Simulation summary

Calculations on lithium metaborate [Pna21] with a switching path (energies and Berry phases in r2SCAN) yield an ideal switching field of 978.8 MV/cm.

With a switching path (energies and Berry phases in r2SCAN+rVV10), we obtain for lithium tetrahydroxyborate [P2] an ideal switching field of 122.9 MV/cm.

Calculations on LiNbO3-type manganese(II) titanate with a switching path (energies and Berry phases in r2SCAN+rVV10) yield an ideal switching field of 11.0 MV/cm.

Calculations on bromellite (beryllia) with a switching path (energies and Berry phases in r2SCAN) yield an ideal switching field of 81.9 MV/cm.